Formula & Space group & System & Functional & CBM depth below vacuum [eV] & measured \\
\hline
(100) tetragonal cadmium sulphide surface & P4$_2$/mnm & 10.6 Å slab & BEEF-vdW & 4.60 & CdS (wurtzite, P63mc): electron affinity 4.73 eV \\
LaO2 & C2/m & (010) surface, 4.1 Å film & MVS & 0.55 & - \\
(100) orthorhombic Ag$_2$SiS$_3$ surface & Cmc2$_1$ & 17.1 Å slab & LAK & 3.58 & - \\
orthorhombic LuFeO3 & Pnma & (100) surface, 8.3 Å film & HSE12s & 3.18 & - \\
(11$\bar{2}$0) trigonal Y$_2$CF$_2$ surface & P$\bar{3}$m1 & 5.4 Å slab & hybrid DFT (HSE06) & 2.08 & - \\
monoclinic CaTlI$_3$ & P2$_1$/m & two-dimensional structure, 4-layer-thick film & hybrid DFT (HSE06) & 2.41 & - \\
SnBiSbTe4 & P2/m & sheet, 1 layer & rev-vdW-DF2 & 4.47 & - \\
(010) double perovskite LiLa$_2$SbO$_6$ surface & - & 5.7 Å slab & optPBE-vdW & 3.21 & - \\